First-principles data

Task: estimate the GAM result for a (0001)-oriented PdNi2Sn4 surface (R-3m) (film thickness 8.9 Å).
Answer: density of states within about 0.2 eV of the Fermi level 0.640 states/eV per atom

Task: estimate the LDA result for CoPtGe4 (R-3m).
Answer: density of states within about 0.2 eV of the Fermi level 0.286 states/eV per atom

Task: estimate the LDA result for FeRh2Sn (I4/mmm).
Answer: density of states within about 0.2 eV of the Fermi level 0.998 states/eV per atom, mean Fermi velocity 2.480 10⁵ m/s, spin polarisation near the Fermi level -66.16 % and largest spin moment on one atom 2.938 μB

Q: What does SCAN+rVV10 give for VCo5 (Cmmm) (remark: doubtful)?
A: The density of states within about 0.2 eV of the Fermi level is 0.664 states/eV per atom, the spin polarisation near the Fermi level is -56.89 % and the largest spin moment on one atom is 1.711 μB.